Computed values

Calculations on the initial uptake of tricarbonyl(trimethylenemethane)ruthenium after the inhibitor aniline (100 Pa; a full layer wherever it stays) on bare Ru(0001) versus hydroxylated monoclinic ZrO2(-111), with 4.5 bridging OH per nm² (precursor at 10 Pa) with transition-state theory on optB88-vdW//r²SCAN+rVV10 (no better than guessing on published processes) (remark: r2SCAN+rVV10 missed its lab check on sticking probabilities; first steps on ideal surfaces, not a film's selectivity; the limits are for a further step that takes 1 s or no time; this approach missed its lab check on selectivity; uptake on Ru(0001) may be too high) yield a lower bound on log10(r_uptake on Ru(0001) / r_uptake on ZrO2) at 150 °C of 13.5 and an upper limit of log10(R_Ru(0001)/R_ZrO2) for uptake at 150 °C of 16.3.
With PBEsol (partly with r²SCAN force constants) + T-matrix and Boltzmann transport, we obtain for As on Si's site in β-Si3N4 in P63/m (charge -1, As relaxed off the site, like an interstitial beside a vacancy, no free-carrier scattering, averaged over directions) (remark: the same calculation in r2SCAN missed its lab check on dopants that give free carriers; the defect's scattering is probably a little low; may not be converged in the phonon mesh; this method makes the pure crystal's conductivity far too high) a lattice contribution to the thermal conductivity at 300 K with 1 × 10¹⁷ defects per cm³ of 162 W/(m K), a lattice thermal conductivity at 300 K for a defect concentration of 1 × 10¹⁸ cm⁻³ of 158 W/(m K), a lattice heat conductivity for 1 × 10¹⁹ defects per cubic centimeter at 300 K of 132 W/(m K), a phononic thermal conductivity at 300 K with 1 × 10²⁰ defects per cubic centimeter of 67.8 W/(m K) and a lattice thermal conductivity at 300 K for a defect concentration of 1 × 10²¹ cm⁻³ of 25.2 W/(m K).
With r²SCAN+rVV10, we obtain for aluminum (110) surface, bare before adsorption, with 1.1 × 10¹⁴ H atoms/cm² adsorbed (in-plane supercell area: 0.90 nm2) (remark: this method missed its lab check on level shifts) a work function Φ of 4.39 eV and a change in surface work function compared with the surface before modification of 0.21 eV.
Calculations on the band of the umbrella of CH3 bonded to C (mixed with the wag of CH2 bonded to C and N; 5 modes per cell) at the reacting site after the step Hf(NEtMe)4 → Hf(NEtMe)3* + NEtMe* on adsorbate-free Si(100) with tilted dimers in a p(2×2) arrangement (slab model with a cell area of 1.2 nm²) with r²SCAN+rVV10 (remark: the product may have lower forms) yield a ν̃_harm of the band's lowest-wavenumber component of 1360 cm-1, a highest harmonic frequency in the band of 1393 cm-1, a harmonic infrared absorption frequency for surface-normal polarisation of 1388 cm-1 and a harmonic wavenumber ν̃ probed by an in-plane electric field of 1372 cm-1.
With r²SCAN-D4//ωB97X-D3(BJ), we obtain for the gas-phase dissociative ionization e⁻ + Hf(NH2)2(NMe2) → Hf(NH2)(NMe2) + NH2⁺ + 2 e⁻ (remark: not checked against measurements) a thermochemical threshold at 0 K of 15.69 eV.
Calculations on the etch step (*O)3Si(OCH3) + HF(g) → (*O)2SiF(OCH3) + *OH (HF breaking the Si-O back bond) on (101) surface of α-cristobalite SiO2 with a single-silanol density of 4.9 nm⁻² (lateral cell size: 1.63 nm²) with transition-state theory on r²SCAN+rVV10 (remark: this method missed its lab check on barriers) yield a log10 of the reaction rate per free site in s⁻¹ from the gas phase at 1 Torr and 250 °C of -5.7, a log10 of the reaction rate per free site in s⁻¹ from the gas phase at 1 Torr and 600 °C of -2.5, a log10 of the rate constant in s⁻¹ for reaction from the adsorbed state at 25 °C of -13.7, a log10 of the rate constant in s⁻¹ for reaction from the adsorbed state at 250 °C of -2.4 and a log10 of the rate constant in s⁻¹ for reaction from the adsorbed state at 600 °C of 3.6.
With r2SCAN meta-GGA, we obtain for polar Pca2₁ orthorhombic HfO2 ((101) film, +2% biaxial strain, single domain, axis 1 = long axis, axis 3 ∥ P (fluorite reference)) (remark: not checked against measurements) a clamped-film piezoelectric coefficient d33,f along the film normal of -2.86 pm/V.
With r²SCAN+rVV10, we obtain for wurtzite-type Al0.75Sc0.25N with yttrium substituted on 8.33% of the cation sites (uniform switching path through layered-hexagonal, (0001) film, ε_biax = -2%, one quasirandom Al32Sc12Y4N48 cell) a volume per cation site at the transition state of 21.04 Å³, a c/a ratio in the transition-state geometry of 1.458 and a calculated VBM–CBM gap (at the transition state) of 1.96 eV.